With rev-vdW-DF2, we obtain for the band of the O-H stretch of weakly hydrogen-bonded OH bonded to Si (the lower in wavenumber of 2 such; 4 modes per cell) on (101)-oriented alpha-cristobalite SiO2 with 4.9 Q3 Si-OH surface sites per nm² (1.6 nm² surface cell) a mean bond length ⟨r⟩ of the stretching bonds of 0.981 angstrom.